Calculated properties

Crystal & Case & Functional & Remark & d(O–Ir) [Å] & O–C(ads) bond length [Å] \\
\hline
Ir(111) slab with a p(2×2) array of O adatoms in threefold fcc positions (¼ monolayer) & surface O atom (bonded to Ir, and to C of the adsorbate; 0.8 Å above the adsorbate-free surface's top heavy atom) beside intact adsorbed hexafluoroacetylacetone (enol), coverage 0.98 per nm² & r²SCAN+rVV10 & a bond of the surface opens & 2.05 & 1.33 \\